Formula	Space group	Theory	Result
AlSeCl7	P1	r2SCAN+rVV10 shifted to the HSE06 gap	RI at 589 nm (vibration direction 27° from b) 1.94; principal index of refraction at λ = 589 nm with vibration direction 21° from c 1.97; refractive index at 589 nm in a direction 20° from the a axis 2.00
IrNi3Mg2	P63/mmc	r²SCAN	shortest Ni–Ni distance 2.34 angstrom; Ni–Ir nearest-neighbor distance 2.48 angstrom; Mg–Ir nearest-neighbor distance 2.82 angstrom